| compound | case | theory | result |
|---|---|---|---|
| reaction of WO2(CH3O)Cl with CH3OH to form WO2(CH3O)2 and HCl in the gas phase | - | ωB97X-D3(BJ) | d(W-Cl) for the reacting bond of reactant 1 2.27 Å; Mayer bond order (MBO) of the reactive W–Cl bond in the first reactant 1.05; Hirshfeld partial charge on the W atom of the first reactant 0.84 e; d(H–O) of the reacting bond in the second reactant 0.96 Å; MBO of the reacting H–O bond in reactant 2 0.98 |
| reaction of WCl2F4 with HCl to form WCl3F3 and HF in the gas phase | - | ωB97X-D3(BJ) | d(W–Cl) of the new bond in the first product 2.26 Å; Mayer bond index for the W-Cl bond formed in the first product 1.23; Hirshfeld charge q(W) in the first product 0.76 e; length of the newly formed H–F bond in the second product 0.93 Å; Mayer bond order between the newly bonded H and F atoms in the second product 0.97 |
| W(OH)Cl5···H2O precursor complex on the gas-phase protolysis pathway to W(OH)2Cl4 + HCl | in the singlet electronic state | ωB97X-D3(BJ) | scissile W–Cl bond distance 2.38 Å; MBO of the W–Cl bond that breaks in the reaction 0.90; scissile H–O bond distance 0.97 Å; MBO of the H–O bond that breaks in the reaction 0.96; W-O internuclear distance for the bond formed in going from reactants to products 3.88 Å; W-O MBO (bond formed on reaction) 0.03 |
| reaction of WCl2F3 with HF to form WClF4 and HCl in the gas phase | - | ωB97X-D3(BJ) | d(W-Cl) for the reacting bond of reactant 1 2.23 Å; Mayer bond order (MBO) of the reactive W–Cl bond in the first reactant 1.24; Hirshfeld partial charge on the W atom of the first reactant 0.77 e; d(H–F) of the reacting bond in the second reactant 0.93 Å; MBO of the reacting H–F bond in reactant 2 0.97 |
| intermediate in the gas-phase ligand-exchange reaction WHCl4 + BH3 → WH2Cl3 + BH2Cl | doublet, with both the old and the new bonds, off the path | ωB97X-V | scissile W–Cl bond distance 2.38 Å; MBO of the W–Cl bond that breaks in the reaction 0.69; scissile B–H bond distance 1.30 Å; MBO of the B–H bond that breaks in the reaction 0.50; W-H internuclear distance for the bond formed in going from reactants to products 1.89 Å; W-H MBO (bond formed on reaction) 0.40 |
| transition state for gas-phase ligand exchange between WO2Cl2 and BBr3 to give WO2BrCl and BBr2Cl | reaction step 2 of 2 on the singlet potential energy surface | ωB97X-D3(BJ) | scissile W–Cl bond distance 2.72 Å; MBO of the W–Cl bond that breaks in the reaction 0.33; scissile B–Br bond distance 2.36 Å; MBO of the B–Br bond that breaks in the reaction 0.52; W-Br internuclear distance for the bond formed in going from reactants to products 2.50 Å; W-Br MBO (bond formed on reaction) 0.78 |